the reaction N2H4* → 2 NH2* on Ru(0001) precovered with 1.9 (MeCp) per nm² (1.59 nm² cell) was studied in harmonic transition-state theory on optB88-vdW//rev-vdW-DF2 (remark: the same calculation in rev-vdW-DF2 missed its lab check on clean surfaces' barriers; any barrier to entering the layer is left out), where its log10 of the probability of reaction per impinging gas molecule at 300 °C, provided the layer does not block it equals 0.0.
the reaction chd* → cyclo[CH2CHCHCHCHCH]* + H* on Mo(110) precovered with 2.3 acac per nm² (1.75 nm² cell, acac: acetylacetonate, chd: 1,3-cyclohexadiene) was studied in harmonic transition-state theory on rev-vdW-DF2 (remark: this method missed its lab check on clean surfaces' barriers; the layer has a lower arrangement that the search missed; any barrier to entering the layer is left out; may be too fast, as any rise to the separated fragments isn't counted), where its log10 of the probability of reaction per impinging gas molecule at 300 °C, provided the layer does not block it equals 0.0.
Within harmonic transition-state theory on rev-vdW-DF2, the reaction IrCp(CO)2* → Ir(cyclo[CCHCHCHCH])(CO)2* + H* on Ir(211) precovered with 7.7 O per nm² (1.82 nm² cell) (remark: this method missed its lab check on clean surfaces' barriers; may be too fast, as any rise to the separated fragments isn't counted; further bonds break past the saddle) is found to have a log10 of the probability of reaction per impinging gas molecule at 300 °C, provided the layer does not block it of 0.0.
the reaction Rh(MeCp)(chd)* → Rh(cyclo[CH2CHCHCHCHCH])(MeCp)* + H* on Rh(111) precovered with 7.6 CO per nm² (1.57 nm² cell, chd: 1,3-cyclohexadiene) was studied in harmonic transition-state theory on r2SCAN+rVV10//rev-vdW-DF2 (remark: the same calculation in rev-vdW-DF2 missed its lab check on clean surfaces' barriers; the barrier may be too high, as the path starts above the reactants' lowest state; any barrier to entering the layer is left out; the slab's lower magnetic state isn't used; may be too fast, as any rise to the separated fragments isn't counted), where its log10 of the probability of reaction per impinging gas molecule at 300 °C, provided the layer does not block it equals 0.0.
SiH2I2* → SiHI2* + H* on the Si-terminated NiSi2(111) surface with 1.7 PF3/nm² preadsorbed (1.15 nm² cell) was studied in harmonic transition-state theory on rev-vdW-DF2 (remark: this method missed its lab check on clean surfaces' barriers; any barrier to entering the layer is left out), where its log10 of the probability of reaction per impinging gas molecule at 300 °C, provided the layer does not block it equals -3.9.
the reaction Co(iPr-amd)2* → Co(CH3CH(CH3)NC(CH3)NC(CH3)CH3)(iPr-amd)* + H* on Co/Si-terminated CoSi(100) precovered with 10.2 H per nm² (1.56 nm² cell, iPr-amd: N,N'-diisopropylacetamidinate) was studied in harmonic transition-state theory on rev-vdW-DF2 (remark: this method missed its lab check on clean surfaces' barriers; the barrier may be far too high, as the path may not begin at the reactant's lowest pose; may be too fast, as any rise to the separated fragments isn't counted), where its log10 of the probability of reaction per impinging gas molecule at 300 °C, provided the layer does not block it equals 0.0.
Within harmonic transition-state theory on optB88-vdW//rev-vdW-DF2, the reaction SiH3CH3* → SiH2CH3* + H* on Si-terminated PtSi(011) (axes b < a < c) precovered with 4.4 PF3 per nm² (1.58 nm² cell) (remark: the same calculation in rev-vdW-DF2 missed its lab check on clean surfaces' barriers; the layer has a lower arrangement that the search missed; counts from the reactant's rearranged layer; the search may have missed a lower arrangement of the layer; any barrier to entering the layer is left out) is found to have a log10 of the probability of reaction per impinging gas molecule at 300 °C, provided the layer does not block it of -6.1.
H loss from SiH2Cl2* to give SiHCl2* and H* on the Si-terminated (10-12) facet of NbSi2 already carrying 5.2 I adatoms per nm² (1.53 nm² cell) was studied in harmonic transition-state theory on RPBE//rev-vdW-DF2 (remark: the layer rearranges into a higher form than its reference, and a lower one may exist; the barrier may be far too high, as the top wasn't joined to the reactant; any barrier to entering the layer is left out; no saddle, as the path falls straight to the products), where its log10 of the probability of reaction per impinging gas molecule at 300 °C, provided the layer does not block it equals -13.5.
Within harmonic transition-state theory on RPBE//rev-vdW-DF2, the reaction SiCl4* → SiCl3* + Cl* on Ni/Si-terminated NiSi(111) precovered with 1.9 (EtCp) per nm² (1.54 nm² cell) (remark: may be too fast, as any rise to the separated fragments isn't counted) is found to have a log10 of the probability of reaction per impinging gas molecule at 300 °C, provided the layer does not block it of -14.5.
Within harmonic transition-state theory on rev-vdW-DF2, the reaction HCl* → Cl* + H* on Ni-terminated δ-Ni2Si(100) (axes b < a < c) precovered with 3.8 SiCl per nm² (1.05 nm² cell) (remark: this method missed its lab check on clean surfaces' barriers; any barrier to entering the layer is left out) is found to have a log10 of the probability of reaction per impinging gas molecule at 300 °C, provided the layer does not block it of 0.0.
Within harmonic transition-state theory on RPBE//rev-vdW-DF2, the reaction Ni(acac)2* → Ni(acac)* + acac* on Al/Ni-terminated NiAl(110) precovered with 11.0 H per nm² (1.64 nm² cell, acac: acetylacetonate) (remark: the saddle has no imaginary mode on a rigid slab; DFT didn't follow the whole path; the saddle is mainly another motion than the bond's breaking; may be too fast, as any rise to the separated fragments isn't counted) is found to have a log10 of the probability of reaction per impinging gas molecule at 300 °C, provided the layer does not block it of -11.9.